First-principles data

Calculations on ScAuSe₂ (scandium gold selenide) (R3̄m, #166) with HSE06 hybrid DFT yield an E_form of -1.2 eV per atom.
With GFN1-xTB (tight binding), we obtain for In₅P₄As (Imm2, #44) a lowest zone-center optical phonon frequency (negative if imaginary) of 35.70 cm^-1.
Calculations on HfTeH₂ (R3̄m, #166) with optB88-vdW yield a G_VRH of 25.54 GPa, a modulus of elasticity (Hill average) of 64.64 GPa, a C11 of 160.6 GPa, a C12 of 41.98 GPa, a C13 of 11.33 GPa and a C33 of 46.59 GPa.
Calculations on In₂GaF₅ (indium gallium fluoride) (I4mm, #107) (uniaxial strain ∥ [110]: +2%) with DD-RSH-CAM yield a calculated band gap of 4.6 eV.